Calculated properties

Compound  Functional  Remark  Result
single Ni adatom at a densely packed step edge of Pt(100)  transition-state theory on r2SCAN+rVV10  this method missed its lab check on barriers  single-path rate of terrace migration by hopping at 25 °C 0.00030 s⁻¹; single-path rate of terrace migration by hopping at 100 °C 0.52 s⁻¹; single-path rate of terrace migration by hopping at 250 °C 2600 s⁻¹; single-path rate of terrace migration by hopping at 400 °C 290000 s⁻¹
isolated Au adatom on Ti(0001) at an A step (square microfacet)  transition-state theory on r2SCAN+rVV10 with PBEsol's prefactor  this method missed its lab check on barriers  single-path rate of terrace migration by hopping at 25 °C 5.1e+10 s⁻¹
isolated Au adatom at the B-type step (triangular microfacet) on Ag(111)  transition-state theory on RPBE with r2SCAN+rVV10's prefactor  the same calculation in r2SCAN+rVV10 missed its lab check on barriers  single-path rate of terrace migration by hopping at 25 °C 5.6e+10 s⁻¹
isolated Ag adatom on Ir(111) at an A step (square microfacet)  transition-state theory on PBEsol with r2SCAN+rVV10's prefactor  the same calculation in r2SCAN+rVV10 missed its lab check on barriers  single-path rate of terrace migration by hopping at 25 °C 1.3e+10 s⁻¹; single-path rate of terrace migration by hopping at 100 °C 3.3e+10 s⁻¹
a single Ag adatom at an A step (with a square microfacet) of Au(111)  transition-state theory on PBEsol with r2SCAN+rVV10's prefactor  the same calculation in r2SCAN+rVV10 missed its lab check on barriers; only a scale, as the barrier is under 3 kT  single-path rate of terrace migration by hopping at 250 °C 1.1e+11 s⁻¹; single-path rate of terrace migration by hopping at 400 °C 1.9e+11 s⁻¹
isolated Ti adatom at the B-type step (triangular microfacet) on Rh(111)  transition-state theory on PBEsol  the same calculation in r2SCAN+rVV10 missed its lab check on barriers  single-path rate of terrace migration by hopping at 25 °C 2.9e+07 s⁻¹; single-path rate of terrace migration by hopping at 100 °C 2.9e+08 s⁻¹; single-path rate of terrace migration by hopping at 250 °C 4.1e+09 s⁻¹; single-path rate of terrace migration by hopping at 400 °C 1.8e+10 s⁻¹